Calculated properties

the aqueous cleavage of the Si-O bond of Si(OH)2-O in the ring Si(OH)2O(SiH2O)2 (a cluster model of strained SiO2) by F⁻ with NH4⁺, 3 further explicit waters, etchant at 1 mol/L, its parts already together, associative path
functional: ωB97M-V/SMD//B3LYP-D4
remark: this method missed its lab check
Gibbs free energy of the reactant complex relative to the separated reactants at 25 °C: 14.6 kJ/mol
first transition-state free energy referenced to the reactants at infinite separation (silicon–fluorine bond formation, 25 °C): 32.6 kJ/mol
ΔG of the adduct intermediate with respect to the separate reactants at 25 °C: 19.2 kJ/mol
ΔG‡(TS2) with respect to the separated reactants for Si–O bond scission at 25 °C: 46.6 kJ/mol
product-complex free energy at 25 °C, referenced to the free reactants: 14.3 kJ/mol